Calculated properties

Crystal; Symmetry; Functional; Result
YLu15O24; C2, monoclinic; r2SCAN meta-GGA; "average net Bader charge per Lu atom 2.18 e; average net Bader charge per Y atom 2.20 e; average net Bader charge per O atom -1.46 e"
GaNi4Mg3; I4/mmm, tetragonal; r2SCAN meta-GGA; "average net Bader charge per Mg atom 1.57 e; average net Bader charge per Ni atom -1.17 e; average net Bader charge per Ga atom -0.03 e"
CaTi4As6O24; R-3, rhombohedral; r2SCAN meta-GGA; "average net Bader charge per Ca atom 1.69 e; average net Bader charge per Ti atom 2.44 e; average net Bader charge per As atom 2.91 e; average net Bader charge per O atom -1.21 e"
GeSb4Te4; P-3m1; r2SCAN+rVV10; "average net Bader charge per Ge atom 0.43 e; average net Bader charge per Sb atom 0.30 e; average net Bader charge per Te atom -0.41 e"
Ca2RhIrZn; Imm2; r2SCAN meta-GGA; "average net Bader charge per Ca atom 1.34 e; average net Bader charge per Rh atom -1.14 e; average net Bader charge per Ir atom -1.51 e; average net Bader charge per Zn atom -0.03 e"
CoY2Ge3; Pmm2, orthorhombic; r2SCAN meta-GGA; "average net Bader charge per Y atom 1.69 e; average net Bader charge per Co atom -0.69 e; average net Bader charge per Ge atom -0.90 e"
Bi2MoSc6; P-62m, hexagonal; r2SCAN meta-GGA; "average net Bader charge per Sc atom 1.31 e; average net Bader charge per Mo atom -3.86 e; average net Bader charge per Bi atom -2.01 e"
MgLa6Si2; Immm, orthorhombic; r2SCAN meta-GGA; "average net Bader charge per La atom 0.74 e; average net Bader charge per Mg atom -0.92 e; average net Bader charge per Si atom -1.76 e"